Ti2V4MoWC4 (Cm) was studied in hybrid DFT (HSE06), where its DOS within ~0.4 eV of EF equals 0.305 states/eV per atom.
Within N12, TiPt2S5Se (P3m1) (+2% (0001) biaxial strain) (remark: doubtful: the gap is so narrow that the bands may be crossed or inverted) is found to have a calculated direct gap Eg,dir of 0.198 eV.